Computed values

- ordered Ta₀.₅Nb₀.₅P [Imm2, no. 44], +1% isotropic strain within the (010) plane: r2SCAN0 computed band gap 0.00 eV
- Ni₉Fe₂Mn [P4/mmm, no. 123], +1.6% isotropic strain within the (001) plane: GGA-PBEsol computed band gap 0.00 eV
- VNb₂TaO₁₀ [Pm, no. 6], at 3 GPa: PBE+U computed band gap 1.09 eV
- SrLi₄Se₂I₂ [P4/mmm, no. 123], -2% strain applied along the [110] axis: HSEsol computed band gap 2.93 eV